Computed values

At the r2SCAN meta-GGA level, Zn4MgSSe4 (I-4m2) shows an average volume per atom of 22.7 Å³/atom.
At the r2SCAN+D3(BJ)-ATM level, BiLa4Mg4Sb3O2 (Amm2) shows an average volume per atom of 23.4 Å³/atom.
According to r2SCAN meta-GGA, SnCaCl6 (R-3) has an average volume per atom of 26.5 Å³/atom.
According to r2SCAN meta-GGA, Fe6Pt5Ni (Immm) has an average volume per atom of 13.5 Å³/atom.